Calculated properties

| Compound | Space group | System | Functional | Energy difference ΔE with respect to the unstrained lattice [meV atom⁻¹] | Mean in-plane stress (negative in compression) [GPa] |
|---|---|---|---|---|---|
| GaInAg2Te4 | Ama2 | (001) biaxial strain, ε_∥ = +2%, ε_⊥ = 0 | PET-OMAD-S (machine-learned potential) | 6.837 | 1.624 |